Computed values

ordered K0.5Li0.5S (space group P63/mmc) / LDA / mean electron effective mass: 0.68 electron masses